compound  symmetry  case  functional  surface energy [J/m2]
FeCoNi (0 1 0) surface  Imm2, #44  7.0 Å slab  DFT (PBEsol)  2.80